La2Si2O7 with an amorphous structure, reaction Si-O + H2 → Si-H + H-O of one molecule with one Si-O bond, one 1.63 Å Si–O bond chosen for a low transition state, attacked Si bonded to 4 O, leaving O bonded to 1 Si and 2 La at 99° and 124° to the bond, in the product by r²SCAN+rVV10 (remark: a learned potential made the glass; other bonds change too) => leaving-group distance d(Si–O_lg) at the attacked Si 2.94 Å, distance from the molecule-derived attacking H to the attacked Si site 1.52 Å, distance between the attacking H of the molecule and the transferred H 3.64 Å, distance between the leaving O and the transferred H 0.98 Å